amorphous form of InGaZnO4, O atom (bonded to 1 In, 1 Ga and 2 Zn; 3.41 Å from the defect) at an O vacancy holding one H (charge +1; as H on metal; the missing O was bonded to 1 In, 1 Ga and 2 Zn; nearest metals Zn at 2.1 Å, Ga at 2.1 Å, In at 2.1 Å, Zn at 2.3 Å and Zn at 3.3 Å) by LAK on r²SCAN geometries (remark: such values missed their lab check; a learned potential made the glass) -> NQCC C_Q for ¹⁷O -2.75 MHz